Simulation summary

Within rev-vdW-DF2, the reaction CH3N(CH3)NH* → N(CH3)2* + NH* on N-terminated ε-TaN(10-11) (remark: not checked against measurements) is found to have a reaction energy (each species adsorbed separately) of -2.44 eV.